Fm-3m PbTe(100) on Pn-3m SiC2N4(100)
functional: r²SCAN+rVV10 with HSE06 band edges
valence-band offset (film minus the substrate): 2.21 eV